crystal & symmetry & case & method & remark & result & experiment \\
\hline
hexagonal GeO$_2$ & - & - & PBE0 & - & theoretical band gap 6.12 eV & band gap 6.6 eV (hexagonal, quartz type) \\
Be12V & I4/mmm & +1% biaxial strain in the (001) plane & DFT-LDA & - & density of states within about 0.4 eV of the Fermi level 0.246 states/eV per atom; largest spin moment on one atom 0.007 μB & - \\
orthorhombic SnO & Cmc2$_1$ & at 1 gigapascals & SCAN & - & theoretical band gap 1.35 eV & SnO (P4/nmm) at ambient pressure: band gap 0.7 eV \\
Cd4SSe2Te & P3m1 & +2% biaxial strain in the (0001) plane, other dimensions held & HSE & - & theoretical band gap 0.67 eV & - \\
Ag6GaBi & Pmm2 & -1.5% biaxial strain in the (001) plane & GGA-PBEsol & - & density of states within about 0.2 eV of the Fermi level 0.291 states/eV per atom; mean in-plane stress, positive in tension -1.865 GPa & - \\
orthorhombic ordered BaZr$_{0.5}$Ti$_{0.5}$O$_3$ & Pmm2 & under biaxial strain of -2.25% in the (001) plane & GGA-PBE & - & longest distance from O to its first shell of neighbours 2.291 Å; strain normal to the (001) plane 2.780 % & - \\
Ta3NbO10 & Amm2 & +1.5% uniaxial strain along [100] & HSE & - & theoretical smallest direct gap 4.161 eV & - \\
TiNi austenite & - & - & GGA-PBE & - & bulk modulus 160 GPa & bulk modulus 140 GPa (B2) \\
tetragonal Sr$_6$CN$_2$S & P4/mmm & - & r²SCAN & - & mean electron effective mass 0.11 m_e & - \\
orthorhombic Al$_2$InN$_3$ & Immm & - & PBE+D3(BJ) & doubtful & mean electron effective mass 0.34 m_e & - \\
tetragonal Al$_4$CuRu & P4/mmm & under biaxial strain of -1% in the (001) plane & GGA-PBEsol & - & volume 16.1 Å³/atom & - \\
Sr2HfTiO6 & Amm2 & -3% uniaxial strain along [010] & SevenNet-0 (machine-learned potential) & - & energy relative to the unstrained cell 8.271 meV/atom; uniaxial stress, positive in tension -6.619 GPa & - \\
B2NAs & C2/m & - & GFN1-xTB (tight binding) & doubtful: the cells may differ in a second way, such as a distortion that only some of them made, so their differences needn't come from the stated change & theoretical band gap 0.00 eV & - \\
cubic Ga$_2$YLaO$_6$ & Fm-3m & - & MACE-MPA-0 (machine-learned potential) & - & volume 11.7 Å³/atom & - \\
tetragonal AgLi2N & P4/mmm & - & PET-OMat-S (machine-learned potential) & - & volume 16.0 Å³/atom & - \\
Mg4ZrSnO8 & P2/m & - & GGA-PBEsol & - & shear modulus (Hill average) 80.87 GPa; Young's modulus (Hill average) 203.7 GPa; Poisson's ratio (Hill average) 0.259; longitudinal speed of sound in a polycrystal 7.375 km/s; transverse speed of sound in a polycrystal 4.204 km/s & - \\